{"formula": "tetragonal Cd2SO", "sg": "P-4m2", "xc": "DFT-LDA", "remark": "doubtful: it includes the strain energy of another functional's geometry", "E_mix (ref. CdS and CdO, both F-43m) [meV per atom]": 51.82}